Computed values

We ran DFT (r2SCAN) on a neutral Ti vacancy in ScTi3 (P63/mmc) (24-atom cell, Ti-rich) and found that its defect formation enthalpy ΔHf is 2.21 eV.

When Pd₂NbZr₃ (101) (P4/mmm, #123) (12.7 Å slab) is calculated with DFT (PBEsol), the N(E) within ~0.2 eV of EF is 1.159 states/eV per atom.